Task: estimate the r2SCAN+U+rVV10 result for Cr3H9S2O15 (P1).
Answer: energy above the ground-state hull 0.0 meV/atom and theoretical density 3.08 g/cm³

Q: What does r2SCAN meta-GGA give for double perovskite NaGdMgWO6?
A: The modulus of elasticity in shear is 75.8 GPa, the modulus of elasticity is 193 GPa, the negative ratio of transverse to axial strain is 0.27, the theoretical density is 6.95 g/cm³, the modulus of hydrostatic compression is 139 GPa and the universal elastic anisotropy index is 0.02.

Task: estimate the r2SCAN meta-GGA result for the 121Sb Mössbauer spectrum of Au5ZnSb (P4/mmm).
Answer: δ(Sb) relative to InSb -2.55 mm/s, eQV_zz(Sb) -3.20 mm/s, main component Vzz of the EFG tensor at Sb 7.29 ×10²¹ V/m² and asymmetry parameter of the electric field gradient at Sb 0.00

Q: What does r2SCAN meta-GGA give for BaPd5P3 (Cmcm)?
A: The reflectivity at 450 nm is 45 %, the reflectivity at 550 nm is 54 %, the reflectivity at 633 nm is 52 % and the reflectivity at 650 nm is 52 %.

Q: What does r2SCAN+rVV10 give for the 99Ru Mössbauer spectrum of TlRuO4Cl (C2/m)?
A: The Ru isomer shift relative to Ru metal is 0.68 mm/s, the eQV_zz(Ru) is -1.14 mm/s, the main component Vzz of the EFG tensor at Ru is -14.7 ×10²¹ V/m² and the asymmetry parameter of the electric field gradient at Ru is 0.61.

Q: What does r2SCAN+rVV10 give for Cs2As3 (Fmmm)?
A: The Cs 5p orbital occupancy per atom is 6.0, the barycentre of the filled part of the Cs 5p band referenced to the valence band edge Ev is -9.52 eV, the As 4s orbital occupancy per atom is 1.7, the barycentre of the filled part of the As 4s band referenced to the valence band edge Ev is -10.78 eV, the As 4p orbital occupancy per atom is 3.7 and the barycentre of the filled part of the As 4p band referenced to the valence band edge Ev is -2.86 eV.

Task: estimate the r2SCAN shifted to the HSE06 gap result for Cs4Mg2PbSn (Amm2).
Answer: calculated E_onset − Eg 0.42 eV, energy at which direct absorption first reaches 10 per micrometre 1.38 eV, direct optical absorption coefficient α at λ = 589 nm 67 per μm and photovoltaic efficiency limit of a 0.5 μm film from direct optical transitions 13.1 %

Q: What does r2SCAN meta-GGA give for La3Al2Sn4 (C2/m)?
A: The density of states at the Fermi energy is 0.52 per eV per atom.

Q: What does r2SCAN+rVV10 give for TlMnSbSe3 (P21/m)?
A: The atomic volume is 28.6 A^3/atom.

Q: What does r2SCAN meta-GGA give for HfIn2Ga (I4/mmm)?
A: The first-neighbor distance r(Hf–Ga) is 2.89 Å and the nearest-neighbour spacing d(In–In) is 2.89 Å.

Q: What does HSE06 hybrid DFT give for Hg3MoSe2F6 (P-1)?
A: The calculated smallest direct gap is 1.71 eV.

Task: estimate the r2SCAN meta-GGA result for NiIr5 (Amm2).
Answer: average Bader volume per Ni atom 9.8 Å³ and average Bader volume per Ir atom 14.5 Å³